Q: What does OFR2 give for Sc2Hf2N3 (space group C2/m)?
A: The DOS near E_F (about ±0.2 eV) is 0.301 states/eV per atom.

Task: estimate the GGA-PBEsol result for a (100)-oriented surface of neptunium ruthenium silicide (NpRu₂Si₂) (space group I4/mmm) (thickness t = 4.1 Å).
Answer: magnetization M 0.69 μB per atom

Q: What does HSE give for the (100) surface of U2Ru2Sn (space group P4/mbm) (3.7 Å film) (remark: doubtful: it includes the strain energy of another functional's geometry)?
A: The E_surf is 1.69 J m-2.

Task: estimate the HSE result for the (100) surface of La2Rh2Pd (space group Immm) (9.1 Å film).
Answer: DOS near E_F (about ±0.2 eV) 0.457 states/eV per atom

Task: estimate the r²SCAN result for indium tin telluride (InSn₂Te₄) (space group I4̄2d).
Answer: volume per atom 34.9 Å³/atom

Task: estimate the GGA-PBEsol result for rubidium osmium oxide (Rb₂OsO₄) (space group I4̄2m).
Answer: shear modulus (VRH average) 3.45 GPa, VRH-averaged elastic modulus E 9.66 GPa, elastic modulus C11 28.81 GPa, elastic modulus C12 12.26 GPa and elastic modulus C13 11.10 GPa

Task: estimate the GGA-PBEsol result for Sn substituting for Sb in LaAuSb (space group P63/mmc) (1 in 12) (remark: doubtful).
Answer: substitution energy 0.45 eV

Q: What does HISS give for intermetallic TaCo₄Ga₃ (space group I4/mmm)?
A: The DOS near E_F (about ±0.2 eV) is 0.294 states/eV per atom, the spin polarization ratio near the Fermi energy is -40.56 % and the largest single-site spin moment (m_max) is 1.288 Bohr magnetons.

Task: estimate the HISS result for the ordered Ba₀.₂₅Sr₀.₇₅S (110) surface (space group P4/mmm) (thickness t = 6.1 Å).
Answer: calculated VBM–CBM gap 3.94 eV

Q: What does PET-OMat-S (machine-learned potential) give for the Br_{S} defect (site 1 of 2) in 4Hb-TaS₂ (space group P6₃/mmc) (1 in every 24 substituted) (remark: doubtful: it includes the strain energy of another functional's geometry)?
A: The substitution energy is 0.18 eV.

Q: What does r²SCAN give for a (101̄0)-oriented surface of cadmium mercury oxide (Cd₂HgO₃) (space group R3̄m) (thickness t = 5.9 Å)?
A: The mean distance to the closest neighbouring atom is 2.045 angstrom, the height difference between the highest and lowest nuclei in the film is 9.069 angstrom and the separation of the closest pair of atoms is 1.956 angstrom.

Q: What does optB88-vdW give for the I_{Se} defect (next to 3 Sn) in TaSn₃S₄Se₄ (space group P2/m) (1 in every 8 substituted)?
A: The DOS near E_F (about ±0.4 eV) is 0.268 states/eV per atom.

Task: estimate the r²SCAN result for La2Y2Zn3Ga (space group R3m).
Answer: volume per atom 24.8 Å³/atom

Task: estimate the HSE result for the intermetallic BaCuGa₃ (100) surface (space group I4mm) (thickness t = 6.6 Å).
Answer: DOS near E_F (about ±0.2 eV) 0.480 states/eV per atom

Q: What does HSE give for the Cd₂Zn₂Se₃Te (112̄0) surface (space group R3m) (thickness t = 6.3 Å)?
A: The calculated VBM–CBM gap is 2.38 eV.

Task: estimate the BEEF-vdW result for the Ga_{Al} defect (site 3 of 3) in intermetallic SrAl₁₂ (space group C2/m) (1 in every 24 substituted) (remark: doubtful: it includes the strain energy of another functional's geometry).
Answer: substitution energy -0.01 eV